Simulation summary

PBE+D3(BJ) predicts that SiO<sub>2</sub> (space group I4<sub>1</sub>/amd, #141) (remark: doubtful: it includes the strain energy of another functional's geometry) has an energy per atom referenced to the P6222 structure of 148.1 meV atom⁻¹.